At the HSE06 on r2SCAN geometries level, an O atom (bonded to 1 In, 1 Ga and 1 Zn; to 1 In, 1 Ga and 2 Zn without the defect; 2.22 Å from the defect) at an O vacancy holding one H (charge +1; as H on metal; the missing O was bonded to 2 In and 1 Ga; nearest metals In at 2.0 Å, Ga at 2.0 Å, In at 2.1 Å, Ga at 3.0 Å and In at 3.5 Å) in amorphous InGaZnO4 of low density (5.24 g/cm³) (remark: such values missed their lab check; a learned potential made the glass; the sign means little, as η is near 1) shows a C_Q(¹⁷O) of 3.42 MHz.